Compound  Space group  Method  Computed energy band gap [eV]
WC₃O₈  C2  DFT-LDA  0.0
HfNbCN  R3m  DFT (PBEsol)  0.0